Simulation summary

MACE-MPA-0 (machine-learned potential) predicts that a neutral Al-on-Ga antisite in Fe2GaAl in Fm-3m (32-atom cell, from the pure elements) has a defect formation energy of -0.59 eV. DFT-r2SCAN gives neutral antisite Si on the Sn sublattice (Si_Sn) (site 1 of 7) in Sn7SiGe8 in P1 (32-atom supercell, referenced to the pure elements) a defect formation energy of 0.36 eV. r2SCAN+D3(BJ) gives a neutral Ti-site vacancy (V_Ti) (site 1 of 3) in Ti5Ta2Pd in Fmm2 (32-atom supercell, referenced to the pure elements) a defect formation energy of 1.73 eV. DFT-HSE06 predicts that a neutral F self-interstitial (F_i) in ScNiF5 in C2/c (28-atom supercell, referenced to the pure elements) (remark: not the ground state; doubtful: it includes the strain energy of another functional's geometry) has a defect formation energy of 0.62 eV. r2SCAN+D3(BJ)-ATM+SOC gives a neutral Sn interstitial in Sn2GeS3Se3 in P3m1 (36-atom cell, from the pure elements) (remark: doubtful: it includes the strain energy of another functional's geometry) a defect formation energy of -0.07 eV. PET-OMat-S (machine-learned potential) gives a neutral Cu-on-S antisite (next to 4 Sc) in Sc5CuS8 in F-43m (28-atom cell, from the pure elements) a defect formation energy of 4.61 eV. r2SCAN+SOC gives a neutral Sn-site vacancy (V_Sn) (9-fold site) in LaRhSn3 in I4mm (25-atom supercell, referenced to the pure elements) (remark: doubtful: it includes the strain energy of another functional's geometry) a defect formation energy of 1.63 eV. DFT-PBEsol gives a neutral As vacancy in Ga2NAs in R3m (28-atom cell, from the pure elements) a defect formation energy of 0.08 eV. r2SCAN+rVV10 gives a neutral Mo-on-W antisite in WMo2S5Te in P3m1 (63-atom cell, from the pure elements) a defect formation energy of -0.26 eV. OFR2 predicts that a neutral Mg-site vacancy (V_Mg) in MgZrPdZn in F-43m (32-atom supercell, referenced to the pure elements) (remark: doubtful: it includes the strain energy of another functional's geometry) has a defect formation energy of 2.47 eV. DFT-r2SCAN predicts that a neutral Pt-on-Ti antisite in Ti2PtPd in Cmmm (32-atom cell, from the pure elements) has a defect formation energy of -0.36 eV. r2SCAN+SOC gives a neutral Al vacancy (site 1 of 6) in GaAl6P2As5 in Imm2 (28-atom cell, from the pure elements) (remark: doubtful: it includes the strain energy of another functional's geometry) a defect formation energy of 3.96 eV. DFT-r2SCAN gives a neutral Ge vacancy (6-fold site) in SrNiGe3 in I4mm (25-atom cell, from the pure elements) a defect formation energy of 1.28 eV. DFT-HSE06 gives a neutral Pd vacancy (next to 5 Pd, 8 Zn and 1 Zr) in ZrPd4Zn5 in P4/mmm (40-atom cell, from the pure elements) (remark: doubtful: it includes the strain energy of another functional's geometry) a defect formation energy of 1.75 eV. vdW-DF3-opt1 predicts that a neutral Ga vacancy (site 2 of 2) in In4Ga2As5Sb in P1 (24-atom cell, from the pure elements) (remark: doubtful: it includes the strain energy of another functional's geometry) has a defect formation energy of 1.95 eV. DFT-r2SCAN predicts that a neutral Y-site vacancy (V_Y) (site 3 of 3) in Y5CS5 in P-1 (33-atom supercell, referenced to the pure elements) has a defect formation energy of 4.16 eV. PET-MAD-S 1.6 (machine-learned potential) gives neutral antisite Mg on the Zn sublattice (Mg_Zn) in Mg5Zn in R32 (Zn-rich limit, 48-atom supercell) a defect formation energy of 0.02 eV. DFT-HSE06 gives a neutral Te-site vacancy (V_Te) (next to 1 Ca and 5 La) in CaLa3Te4 in Cmmm (32-atom supercell, referenced to the pure elements) (remark: doubtful: it includes the strain energy of another functional's geometry) a defect formation energy of 4.21 eV. PET-MAD-S 1.6+D3(BJ) (machine-learned potential) gives a neutral Se vacancy (site 2 of 3) in Sn2Pt2S5Se3 in Pm (24-atom cell, from the pure elements) a defect formation energy of 2.23 eV. DFT-PBEsol predicts that a neutral interstitial O atom (O_i) in TaFePt14 in P4/mmm (32-atom supercell, referenced to the pure elements) has a defect formation energy of 2.28 eV. MACE-MPA-0 (machine-learned potential) predicts that a neutral La vacancy in CaLa2CoBi in P4/mmm (30-atom cell, from the pure elements) has a defect formation energy of 1.45 eV. BEEF-vdW predicts that a neutral Al vacancy in La2AlSi2 in P4/mbm (30-atom cell, from the pure elements) (remark: doubtful: it includes the strain energy of another functional's geometry) has a defect formation energy of 1.33 eV. PET-OMat-S (machine-learned potential) predicts that a neutral Ti-site vacancy (V_Ti) in a sheet of Ti2MnTe6 (27-atom supercell, referenced to the pure elements) has a defect formation energy of 3.33 eV. BEEF-vdW predicts that a neutral C self-interstitial (C_i) in Zr2TiMoC4 in R3m (32-atom supercell, referenced to the pure elements) has a defect formation energy of 3.28 eV. r2SCAN+SOC predicts that a neutral Si-site vacancy (V_Si) in YRh4Si2 in P4_2/mnm (28-atom supercell, referenced to the pure elements) (remark: doubtful: it includes the strain energy of another functional's geometry) has a defect formation energy of 3.63 eV. SCAN+rVV10 predicts that a neutral Se-site vacancy (V_Se) (site 1 of 4) in Cd5HgSe4Te2 in Cm (36-atom supercell, referenced to the pure elements) (remark: doubtful: it includes the strain energy of another functional's geometry) has a defect formation energy of 2.84 eV. DFT-r2SCAN gives a neutral Sb-on-As antisite (site 3 of 4) in GaAl5As4Sb2 in P3m1 (48-atom cell, from the pure elements) a defect formation energy of 0.83 eV. mBEEF gives neutral antisite Mo on the Fe sublattice (Mo_Fe) in FeMoO4 in F-43m (24-atom supercell, referenced to the pure elements) (remark: doubtful: it includes the strain energy of another functional's geometry) a defect formation energy of 1.45 eV. DFT-r2SCAN predicts that neutral antisite Y on the Tl sublattice (Y_Tl) in AuCu3-type YTl3 in Pm-3m (Tl-rich limit, 32-atom supercell) has a defect formation energy of 0.87 eV. DFT-r2SCAN predicts that a neutral Au vacancy in PtAuBi6 in C2/m (32-atom cell, from the pure elements) has a defect formation energy of 0.47 eV. MACE-MPA-0 (machine-learned potential) gives a neutral Sn-site vacancy (V_Sn) in Ba2SnTe3 in P-3m1 (24-atom supercell, referenced to the pure elements) a defect formation energy of 1.48 eV. DFT-HSE06 predicts that a neutral As-site vacancy (V_As) (site 4 of 5) in Ga3Al3NAs5 in Pm (24-atom supercell, referenced to the pure elements) (remark: doubtful: it includes the strain energy of another functional's geometry) has a defect formation energy of 3.18 eV.